compound; space group; theory; result
HfTiPd; P4/nmm, no. 129; DFT-r2SCAN; "colour CIELAB (L*) 81; colour CIELAB (a*) 4; colour CIELAB (b*) 7; colour CIELAB (C*) 8"
SrN; C2/m; DFT-r2SCAN; elastic constant (C46) -2.7 GPa
ThFePN; P4/nmm, no. 129; DFT-r2SCAN; sizes of spin moments (with spin-orbit coupling, Fe) 2.60 μB
AuS; C2/m; r²SCAN+rVV10; "field gradient Vzz (S) -7.50 ×10²¹ V/m²; field gradient's asymmetry (S) 0.17; quadrupole coupling size (S) 12.6 MHz; highest NQR line (S) 6.33 MHz"
Zr2ZnAl; P4/mmm, no. 123; DFT-r2SCAN; "permittivity at 633 nm (ε1) -0.47; permittivity at 633 nm (ε2) 16"
C4H14Na2O9S4; Pc, no. 7; r²SCAN+rVV10; bulk modulus 21 GPa
Mg3GaSn2; Cmmm, no. 65; DFT-r2SCAN; states at Fermi level with spin-orbit coupling 0.34 per eV per atom
Rb2SrZn2S4; C2/m, no. 12; r²SCAN+rVV10; "electrons per atom (filled shells, Rb 4p) 6.0; band centre from the valence band top (filled shells, Rb 4p) -10.48 eV; electrons per atom (filled shells, Zn 3d) 10; band centre from the valence band top (filled shells, Zn 3d) -6.23 eV; electrons per atom (filled shells, S 3p) 5.3; band centre from the valence band top (filled shells, S 3p) -1.73 eV"
La3Pt2AuIn3; P-62m; DFT-r2SCAN; "width of hyperbolic range 0.00 eV; mean interband ε2 from 800 to 2500 nm 28"
AgRh2Se4; Fd-3m, no. 227; DFT-r2SCAN; "colour CIELAB (L*) 71; colour CIELAB (a*) -1; colour CIELAB (b*) -5; colour CIELAB (C*) 5"
Ag2InBi2; P21/m, no. 11; r²SCAN+rVV10; "electrons per atom (filled shells, Ag 4d) 9.8; band centre from the Fermi level (filled shells, Ag 4d) -5.19 eV; electrons per atom (filled shells, In 5s) 1.5; band centre from the Fermi level (filled shells, In 5s) -5.26 eV; electrons per atom (filled shells, In 5p) 2.0; band centre from the Fermi level (filled shells, In 5p) -3.26 eV"
Ba6AuIn2N; P21/c, no. 14; DFT-r2SCAN; "magnetisation 0.058 T; spin polarisation at Fermi level -90 %"